Computed values

With PET-OMat-S (machine-learned potential), we obtain for Hf3Ru2NiGa2Al in Amm2 a volume of 16 Å³ per atom.